Simulation summary

Ti6IrGa(221) (Pm-3) by PBEsol -> surface energy γ 2.2 J/m^2